Calculated properties

KTl, (11$\bar{2}$0) surface slab, about 11 Å thick, with indium in place of the outermost thallium by HSE06 → calculated band gap E$_g$ 0.00 eV
Ta$_2$SnO$_6$ [C2/m, monoclinic], (010) face, slab thickness = 7.7 Å by HISS → calculated band gap E$_g$ 4.06 eV
La4RuZn3 [Fmmm] by BLYP → calculated band gap E$_g$ 0.00 eV
RhCo [P$\bar{3}$m1, trigonal], (10$\bar{1}$0) face, slab thickness = 11.3 Å by HSE06 → calculated band gap E$_g$ 0.00 eV
Ag$_2$In [Pnma, orthorhombic] by r²SCAN+SOC → calculated band gap E$_g$ 0.00 eV
V$_2$Se$_3$ [P$\bar{1}$, triclinic], (010) face, slab thickness = 13.2 Å by HSE06 (remark: not the ground state) → calculated band gap E$_g$ 0.43 eV
AuAsO$_4$ [I$\bar{4}$, tetragonal], (100) face, slab thickness = 9.0 Å by HSEsol+SOC → calculated band gap E$_g$ 3.34 eV
Cs$_2$ZnCdAs$_2$ [P$\bar{4}$m2, tetragonal] by HSE06 → calculated band gap E$_g$ 0.62 eV
GaAl2Te3 [C2/m], sheet, 2 layers by HSE06+D3(BJ) → calculated band gap E$_g$ 2.25 eV
tetragonal rubidium hexaiodopalladate(IV) [#87] by HSE06 → calculated band gap E$_g$ 0.96 eV
Ca$_2$VO$_4$ [Pbam, orthorhombic], (010) face, slab thickness = 9.2 Å by HSE06 → calculated band gap E$_g$ 3.36 eV
Sr$_3$As$_2$ [Immm, orthorhombic] by LDA (remark: doubtful: the gap is so narrow that the bands may be crossed or inverted) → calculated band gap E$_g$ 0.08 eV